Computed values

formula & case & theory & remark & s-orbital spin population in the atom's PAW sphere [electrons] & p-projected spin density integrated over the atomic PAW sphere [electrons] & local d spin magnetization in the PAW sphere [electrons] \\
\hline
amorphous InGaZnO4 of low density (5.24 g/cm³) & In atom (neighbours O at 2.13, 2.13, 2.14, 2.15, 2.34 and 2.35 Å; nearest metal Zn at 2.97 Å; 4.88 Å from the defect) at an O vacancy (charge +1; the missing O was bonded to 2 Ga and 1 Zn; nearest metals Ga at 1.8 Å, Zn at 2.1 Å, Ga at 2.5 Å, In at 3.4 Å and In at 3.7 Å) & LAK on r²SCAN geometries & a learned potential made the glass; this form is never the stable one in HSE06 & 0.002 & 0.001 & 0.000 \\